We ran PBEsol on HSE06 geometries on a complex of Ti incorporated on the In sublattice and Zn incorporated on the In sublattice (Ti_{In}–Zn_{In}) in bixbyite In2O3 [Ia-3] (charge +1, spin 1/2, on the In site with 6 O at a mean 2.19 Å and the In site with 6 O at a mean 2.19 Å, about C1 symmetry, nucleus: In with 6 O at 2.15 to 2.26 Å, 2.26 Å from the atom with the most spin) (remark: a lower, rearranged state exists) and found that its C_Q(¹¹⁵In) is 156 MHz and its ∫(ρ↑ − ρ↓) dV over the atom's Voronoi cell is -0.004 electrons.